Computed values

According to r2SCAN meta-GGA, Na2BaHg3As3 (P-62m) has a D_calc of 6.64 g/cm³, a decomposition energy (negative if stable) of 103 meV per atom, a cohesion energy of 2.02 eV per atom and a density of states at the Fermi level of 0.48 per eV per atom. According to r2SCAN meta-GGA, Mg4In5 (I4/mmm) has a D_calc of 5.30 g/cm³, a decomposition energy (negative if stable) of 35 meV per atom, a cohesion energy of 2.18 eV per atom and a density of states at the Fermi level of 0.38 per eV per atom. At the DFT (PBEsol) level, Li2Zn3SiSb4 (I-42m) shows a total magnetic moment per atom of 0.00 Bohr magnetons per atom. At the r2SCAN+D4 level, IBr (Cmcm) shows a minimum splitting between the top two valence bands near the VBM of 0.64 eV, a hole effective mass in the lightest direction of 0.66 mₑ, an effective hole mass mh* along the direction of largest mass of 9.32 mₑ, an energy separation to the next band at the valence band maximum of 0.88 eV, a splitting between the spin-up and spin-down conduction band minima of 0.00 eV and a depth of the highest opposite-spin valence state below the valence band maximum of 0.00 eV. According to r2SCAN meta-GGA, AuSiBi (P2_13) has a volume of 22.5 Å^3/atom. According to HSE06 hybrid DFT, RbSO2F (Cm) has a calculated min. direct gap of 5.06 eV. At the HSE06 hybrid DFT level, PbBiOF3 (Pmm2) shows a calculated min. direct gap of 4.05 eV. According to r2SCAN+rVV10, Zn2H3(BF4) (Pmn21) has a formation energy of -1.57 eV per atom. According to r2SCAN meta-GGA, the (211) surface plane of Nb6SnSb (Pm-3) has a work function of 3.87 eV. According to rev-vdW-DF2, Hg5O3 (C2) has a volume of 19.0 Å^3/atom. According to r2SCAN+rVV10, InSbTe3 (P3m1) has a volume of 32.3 Å^3/atom. According to r2SCAN+rVV10, KAuI2 (I4/mcm) has a formation energy of -0.82 eV per atom.